Calculated properties

fluorinated (001) surface of monoclinic HfO2 with a bridging F coverage of 7.6 nm⁻², surface Hf atom (bonded to 4 O and 2 F, and to N of the adsorbate; 1.1 Å below the adsorbate-free surface's top heavy atom) beside intact adsorbed NF3, surface coverage 0.95 nm⁻² / r²SCAN on r²SCAN+rVV10 geometries (remark: one of several forms of this termination; the surface is metastable, as it has a lower form; at best metastable, as a reacted form is lower) / Bader effective charge of hafnium in the ground state 2.64 e / Bader charge of Hf with the core hole (hole charge included) 2.81 e